DFT results

[B2GP-PLYP-D3(BJ)//ωB97X-D3(BJ)] dipolar dissociation (DD) channel e⁻ + SbOCl → O⁻ + [SbCl]⁺ + e⁻ (gas phase) (remark: not checked against measurements): thermochemical reaction threshold ΔE(0 K) = 11.49 eV
[DFT-HSE06] anatase (titania), Ta interstitial (Ta_i) (remark: a lower state may be missing; spin-orbit coupling matters here, and is left out; less sure for a partly filled d or f shell; a charge may not be stable; the host's gap is unsure; this method missed its lab check): (4+/3+) transition level above the valence band = 3.64 eV, (4+/3+) transition level below the conduction band = 0.04 eV
[r²SCAN+rVV10] clean molybdenum (110) surface, reaction MoCp2H2 → C10H11Mo* + H* (by C-H scission; MoCp2H2 = bis(cyclopentadienyl)dihydridomolybdenum) at a full inhibitor layer of butanethiol (bound by BuSH → C4H9S* + ½ H2; 5.9 per nm²), less one molecule per cell,, A = 1.54 nm² per cell (remark: the inhibitors move aside, over an unknown barrier): q_Bader of the reacting C atom at the transition state = -0.44 e, q_Bader of the reacting H atom at the transition state = -0.12 e
[DFT-HSE06] N on O's site in amorphous In-Ga-Zn oxide (In:Ga:Zn = 5:1:3), mean over sites (remark: a learned potential made the glass; not checked against measurements, and a related check on crystals missed; the RPA puts such levels lower in energy): (+/-) transition level below the conduction band = 0.54 eV
[transition-state theory on rev-vdW-DF2//r²SCAN+rVV10] TiN(100) (clean surface), MoCl5 adsorbed on a full inhibitor layer of pyridine (bound by pyridine → C5H4N* + ½ H2; 4.5 per nm²), less one molecule per cell,, A = 1.78 nm² per cell (remark: not checked against measurements; with estimated vibrations): Arrhenius E_a for molecular desorption at 400 °C = 2.36 eV, log10[k_des,mol (s⁻¹)] at 250 °C = -3.5, log10[k_des,mol (s⁻¹)] at 400 °C = 1.6, log10[k_des,mol (s⁻¹)] at 550 °C = 4.8
[LAK on r²SCAN geometries] In2O3 (Ia-3) with Ti on 3.12% of the In sites (9.5×10²⁰ cm⁻³), periodic array of neutral dopants, site beside 6 O, at the undoped r2SCAN lattice, site symmetry 2, no spin-orbit coupling (remark: the same calculation in HSE06 missed its lab check; another form is close in energy, and other methods may prefer it): computed change in E_g on adding as many electrons to the undoped host in jellium = -0.006 eV, increase in the optical gap ΔE_g,opt (undoped host, equal electron density in jellium) = 1.180 eV, Drude effective mass of the pure host with as many conduction electrons on a homogeneous positive background = 0.392 m0, intraband plasma frequency of the pure host at equal electron doping with a homogeneous neutralizing background = 1.83 eV
[HSE06+D3(BJ)//r²SCAN+rVV10] a 6-atom Au cluster on bare α-Al2O3(0001), unreacted with the surface (remark: the same calculation in r2SCAN+rVV10 missed its lab check; the flat form isn't level): energy of the heaped or upright form less the flat-lying form = 0.66 eV
[optB88-vdW//rev-vdW-DF2] SiH2Cl adsorbed on Ru(0001) (remark: the same calculation in rev-vdW-DF2 missed its lab check; some starts fell apart, so it may be short-lived): formation energy E_f with respect to gaseous SiH4, HCl and H2 = -3.14 eV
[r²SCAN ΔSCF on r²SCAN+rVV10 geometries] α-cristobalite SiO2(101) with 4.9 Q³ silanols/nm², C atom (in C6H20InN3; bonded to 3 H and N; 1.5 Å above the adsorbate-free surface's top heavy atom; one of 5 alike) of reacted In(NMe2)3 (turned into C6H20InN3 (with H2 from the slab, on O)), adsorption density 0.61 nm⁻² (remark: its lab check passed, but had no case like this; other products may be lower): C 1s binding energy (referenced to the vacuum level of the adsorbate-free surface, calibrated to one measured line) = 292.08 eV
[r²SCAN-D4//ωB97X-D3(BJ)] the gas-phase dissociative electron attachment e⁻ + Ta(NtBu)F3 → Ta(NtBu)F2 + F⁻ (remark: not checked against measurements): thermochemical reaction threshold ΔE(0 K) = 3.24 eV
[DFT-r2SCAN] amorphous InGaZnO4 of low density (5.53 g/cm³), O atom (neighbours Ga at 1.87 Å (which has 4 O), Zn at 1.88 Å (4 O), Ga at 2.07 Å (5 O), Zn at 2.20 Å (4 O)), defect-free, quenched sample 2 (remark: not checked against measurements; a learned potential made the glass): initial-state O 1s core-level shift (CLS) from the mean O binding energy in the defect-free film = 0.50 eV
[harmonic transition-state theory on optB88-vdW//rev-vdW-DF2] H abstraction from adsorbed SiH3OC(CF3)(CHC(CF3)(O)), giving SiH2OC(CF3)(CHC(CF3)(O))* + H*, on Cu(111) (remark: the same calculation in rev-vdW-DF2 missed its lab check on barriers; it probably has a faster way to split): log10(k_1/s⁻¹), forward step, T = 200 °C = 9.6, log10(k_1/s⁻¹), forward step, T = 300 °C = 10.0, log10(k_1/s⁻¹), forward step, T = 400 °C = 10.4, log₁₀(k_−1/s⁻¹), reverse step, per site with θ = 1 for each reacting adsorbate, T = 300 °C = 7.5, log10 of the reaction probability per incident gas molecule at 300 °C = -0.6
[scalar-relativistic r²SCAN] neutral Mo atom interacting with a neutral Pt atom in vacuum, lowest state identified, spin-unrestricted SCF: ⟨S²⟩ value at R = 0.8 Å = 6.04, ⟨S²⟩ value at R = 0.9 Å = 6.03, ⟨S²⟩ value at R = 1 Å = 6.03, ⟨S²⟩ value at R = 1.1 Å = 6.02, ⟨S²⟩ value at R = 1.2 Å = 6.01, ⟨S²⟩ value at R = 1.3 Å = 6.01
[r²SCAN-D4/SMD//B3LYP-D4] breaking of the Si–O bond in the SiO2 model compound Si(OH)F2-OSiH3 by ethanoic acid under aqueous conditions, 3 additional explicit H₂O, etchant at 1 mol L⁻¹, associative reaction path (remark: this method missed its lab check): effective activation Gibbs energy at 25 °C (maximum rise above the lowest preceding minimum, reactants included) = 71.4 kJ mol⁻¹, lg(k/s⁻¹) per bond from Eyring theory at 25 °C and c(etchant) = 1 mol/L = 0.3
[binary-encounter-Bethe (BEB) theory on Hartree-Fock orbitals with an ωB97M-V threshold] gaseous TaCl5(py), name: pentachloro(pyridine)tantalum (remark: not checked against measurements; Hartree-Fock's electronic state may differ from DFT's): total ionisation cross section σ_ion for 12 eV electrons = 0.301 Å², total ionisation cross section σ_ion for 15 eV electrons = 3.17 Å², total ionisation cross section σ_ion for 20 eV electrons = 9.97 Å², total ionisation cross section σ_ion for 30 eV electrons = 19.6 Å², total ionisation cross section σ_ion for 50 eV electrons = 27.9 Å², total ionisation cross section σ_ion for 70 eV electrons = 29.6 Å²
[ωB97M-V/SMD//B3LYP-D4] second saddle point on the path by which F⁻ cleaves the Si–O bond of the SiO2 model compound Si(OSiH3)2(OH)-OH in water, 3 further explicit waters, etchant at 1 mol/L, associative path; at this point: Si-O breaks and 2 H transfers: Wiberg bond order between the central Si and the leaving O = 0.22, central Si atomic charge (IAO) = 1.93 e, net atomic charge of the leaving O from IAO population analysis = -0.76 e
[B2GP-PLYP-D3(BJ)//ωB97X-D3(BJ)] gas-phase ion-pair formation e⁻ + Ta(NtBu)Cl3 → TaCl3⁻ + NtBu⁺ (rearranged) + e⁻ (remark: not checked against measurements; the double hybrid and the other functionals disagree; a ground state's spin is unsure): thermochemical reaction threshold ΔE(0 K) = 11.41 eV
[r²SCAN+rVV10] Zn/Zr co-substituted wurtzite AlN with cation-site fractions of 25% Zn and 25% Zr, σ = 0, Al24Zn12Zr12N48 SQS (one configuration), lowest path found for P reversal of 48 f.u., no constraint on the path: volume per cation site at the transition state = 24.09 Å3, c/a ratio in the transition-state geometry = 1.542, computed energy gap (at the transition state) = 1.99 eV
[DFT-r2SCAN] Si substituting for Ni at the Σ5 (310)[001] symmetric tilt grain boundary in fluorite NiSi2, most favourable site, one antisite defect per 0.92 nm²: distance from the Si antisite atom to the nearest Ni atom = 2.27 Å, distance from the Si antisite atom to the nearest other Si atom = 2.36 Å, Bader charge of the antisite Si atom = 0.29 e, Voronoi volume at the Si antisite site = 14.6 Å3
[DFT-r2SCAN] interstitial Al in amorphous GeO2, defect charge +1, energetically preferred site of each cell, arithmetic mean over cells (remark: a learned potential made the glass): q_Bader(Al) = 2.59 e, net spin moment = 0 μ_B
[ωB97X-D3(BJ)] gaseous SeO2(OH), name: hydroxodioxoselenium: ZPVE = 0.535 eV, smallest harmonic wavenumber = 243 cm-1, highest vibrational frequency in the harmonic approximation = 3792 cm-1
[harmonic transition-state theory on RPBE//rev-vdW-DF2] the reaction CH3CH(CH)NC(CH3)NCH(CH3)CH3* → CH3CH(CH3)NC(CH3)N* + CH3CHCH* on Al/Co-terminated CoAl(110) (remark: the program warned about an electronic state): log10(k_1/s⁻¹), forward step, T = 200 °C = 5.9, log10(k_1/s⁻¹), forward step, T = 300 °C = 7.3, log10(k_1/s⁻¹), forward step, T = 400 °C = 8.2, log₁₀(k_−1/s⁻¹), reverse step, per site with θ = 1 for each reacting adsorbate, T = 300 °C = -4.3
[DFT-r2SCAN] a-GaZnO (Ga:Zn = 5:1), Ga atom (neighbours O at 1.89, 1.91, 1.92, 1.93 and 2.13 Å; nearest metal Zn at 2.78 Å; 4.65 Å from the defect) at an O vacancy (charge +1; the missing O was bonded to 3 Ga; nearest metals Ga at 1.8 Å, Ga at 2.0 Å, Ga at 2.3 Å, Ga at 3.2 Å and Ga at 3.7 Å) (remark: not checked against measurements; a learned potential made the glass; this method's Ga and In couplings were 30 to 70% too small in two measured radicals; the isotropic part lacks core polarization; this form is never the stable one in HSE06): isotropic ⁶⁹Ga hyperfine interaction A_iso = 64.6 MHz, smallest-magnitude principal value of the ⁶⁹Ga hyperfine tensor = 61.9 MHz, intermediate-magnitude ⁶⁹Ga A-tensor principal component = 62.1 MHz, largest-magnitude ⁶⁹Ga A-tensor principal component = 69.9 MHz
[HSE06 on r²SCAN+rVV10 geometries] t-phase Hf0.5Zr0.5O2 (P42/nmc) with 6.25% Gd (cation-site basis) and 1.56% compensating O vacancies (O-site basis), -2% biaxial strain relative to the polar phase's (001) plane, lowest-energy orientation for this phase, one Hf15Zr15Gd2O63 SQS cell (remark: the same calculation in r2SCAN+rVV10 missed its lab check): energy difference from the polar Pca2_1 film, E − E_film(Pca2_1) = 7.7 meV per formula unit
[r²SCAN+rVV10//rev-vdW-DF2] Ir(cyclo[CH2CHCHCHCHCH])(EtCp) adsorbed on Ir(211) (remark: the same calculation in rev-vdW-DF2 missed its lab check): E_f [reference phases: Ir(s), CH4(g), H2(g)] = 9.63 eV
[DFT-HSE06] an O vacancy in amorphous In-Ga-Zn oxide (In:Ga:Zn = 2:1:1), 171-atom sample no. 2, Fermi level at the conduction band minimum, against ½O2 (remark: a learned potential made the glass; not checked against measurements): lowest defect formation energy over all sites, charge state 0 = 2.58 eV
[r²SCAN-D4//ωB97X-D3(BJ)] ionizing collision of an electron with a free HfF2Cl molecule producing HfFCl + F⁺ + 2e (remark: not checked against measurements): thermochemical reaction threshold ΔE(0 K) = 24.55 eV
[DFT-r2SCAN] hexagonal rhenium diboride, r2SCAN lattice parameters and atomic positions: mean Fermi velocity v_F = 8.65 ×10⁵ m/s
[scalar-relativistic r²SCAN] neutral V atom interacting with a neutral Ba atom in vacuum, in the lowest electronic state located: excitation energy from the lowest to the next electron configuration found at 1.8 Å = 0.19 eV, excitation energy from the lowest to the next electron configuration found at 2 Å = 0.58 eV, excitation energy from the lowest to the next electron configuration found at 2.2 Å = 0.52 eV, excitation energy from the lowest to the next electron configuration found at 2.4 Å = 0.31 eV
[B2GP-PLYP-D3(BJ)//ωB97X-D3(BJ)] the gas-phase dissociative ionization e⁻ + NFBr → NF + Br⁺ + 2 e⁻ (remark: not checked against measurements): thermochemical reaction threshold ΔE(0 K) = 13.01 eV
[DFT (LDA)] Hf0.5Zr0.5O2 in the antipolar Pbca phase with Ge substituting on 3.12% of cation sites and uncompensated V_O on 3.12% of O sites, cell and ions relaxed to zero stress, single Zr16Hf15GeO62 SQS cell (remark: not checked against measurements): computed energy gap (counting any defect levels) = 1.28 eV
[transition-state theory on rev-vdW-DF2//r²SCAN+rVV10] bare W(110), reaction Mo(CO)6 → Mo(CO)5* + CO* at a full inhibitor layer of butylphosphonic acid (bound by BuPO3H2 → PC4H10O3* + ½ H2; 5.4 per nm²), less one molecule per cell,, 1.48 nm² cell, gas at 10 Pa (remark: not checked against measurements; a higher saddle may lie on the way; from a constrained structure, not a true saddle; the inhibitors move aside, over an unknown barrier; the reference layer relaxed to a lower form; with estimated vibrations): base-10 logarithm of the unimolecular rate constant from the adsorbed state in s⁻¹ at 250 °C = -16.8